Calculated properties

According to HISS, an O vacancy with 2 N in place of 2 O beside it near the interface of amorphous Al2O3 on ZnO(11-20) (in the amorphous Al2O3, 0.5 Å away from interface 1) (remark: one site in one model; the same calculation in HSE06 missed its lab check) has a thermodynamic charge transition level ε(+1/0) referenced to the ZnO valence band maximum of 2.71 eV.